{"formula": "geikielite (MgTiO3)", "sg": "R-3", "case": "-4.5% uniaxial strain parallel to [0001]", "xc": "B3PW91", "calculated band gap [eV]": 5.5, "experiment": "unstrained MgTiO3 (geikielite, R-3): band gap = 3.7 eV"}